A neutral I vacancy in CsAuI2Cl [I4/mmm] was studied in r²SCAN+rVV10, where its total magnetic moment change ΔM upon vacancy formation equals 1 μ_B.

Within r²SCAN, a (331)-oriented surface of intermetallic RuZn6 [Fm-3m] is found to have an E_surf of 1.38 J/m².

Within LDA, NbGeSb [P4/nmm] is found to have a G of 97 GPa and a modulus of elasticity in tension of 238 GPa.

PbSbO2Cl [Cmcm] was studied in r²SCAN+rVV10, averaged at 300 K, where its mean hole effective mass mh* equals 1.58 m_e.